Computed values

According to DFT (r2SCAN), interstitial O next to a vacancy of Al in Al4Ca (I4/mmm) (vacancy on the 4d Al site) (remark: not checked against measurements) has a relative formation energy of O (most stable site = 0) under extreme Al-rich conditions, at which a native defect forms at no energy cost of 0.40 eV, a relative formation energy of O (most stable site = 0) under extreme Ca-rich conditions, at which a native defect forms at no energy cost of 0.00 eV and a relative formation energy of O (most stable site = 0) at chemical potentials midway between the two limits of 0.04 eV.